r2SCAN ΔSCF on r2SCAN+rVV10 geometries predicts that a Zr atom (bonded to 4 N, and to O of the surface) of intact adsorbed Zr(NEtMe)4 on am-Al2O3 with a surface OH concentration of 7.2 per nm² (0.45 nm⁻² coverage) (remark: its lab check passed, but had no case like this; one small patch, and a learned potential made the glass; the surface is metastable, as it has a lower form; its calibration, in a metal, may not carry over; at best metastable, as a reacted form is lower; a bond of the surface opens; less sure for a transition metal in a compound) has a core-level Zr 3d5/2 binding energy (from the vacuum level of the adsorbate-free surface, calibrated to one measured line) of 185.94 eV.
r2SCAN-D4/SMD//B3LYP-D4 predicts that the aqueous cleavage of the Si-Cl bond of Si(SiH3)3-Cl (a cluster model of silicon after a halogen's etch) by NH3 (3 further explicit waters, etchant at 1 mol/L, associative path) (remark: this method missed its lab check; the change with temperature is unreliable; rough, as its top isn't a saddle) has a log10 of the Eyring rate per bond in s⁻¹ (80 °C, 1 mol/L of etchant) of 4.8.
rev-vdW-DF2 predicts that SiH4(a) → SiH3(a) + H(a) on Si-terminated TaSi2(10-12) predosed to a coverage of 9.2 Cl atoms/nm² (supercell area of 1.53 nm²) (remark: this method missed its lab check on clean surfaces' barriers; the layer has a lower arrangement that the search missed; the surface itself rearranges; the layer rearranges into a higher form than its reference, and a lower one may exist; may include a further rebuilding of the surface; the layer is metastable; it binds differently on the clean surface) has an energy of the transition state less that on the clean surface, both relative to the gas of 1.52 eV.
rev-vdW-DF2 predicts that the band of the bend of CH bonded to two C and two Mo (mixed with the bend of CH bonded to two C and Mo; C-C stretch of CH bonded to two C and Mo; the 4th highest in wavenumber of 7 such; 2 modes per cell) at the reacting site after the step RuCp2 → Ru(C5H5)* + C5H5* on Mo(110) with no preadsorbed species (1.1 nm² surface cell) (remark: not checked against measurements; the product may have lower forms) has an infrared intensity (per cell, field normal to the surface) of 0.9 km/mol.